Calculated properties

Li2CdGe (#225), (110) facet, 6.7 Å thick layer
functional: r2SCAN meta-GGA
electronic density of states near the Fermi level (within about 0.2 eV): 0.388 states/eV per atom